Calculated properties

Crystal, Space group, Functional, Formation energy [eV per atom]
Ga₃VO₆, F222, r2SCAN+U, -2.25
GeNbO₄, Cc, DFT-r2SCAN, -2.31
AgTiVO₅, Cc, r2SCAN+rVV10, -2.42
Zn4BeO5, I-4, DFT-r2SCAN, -1.87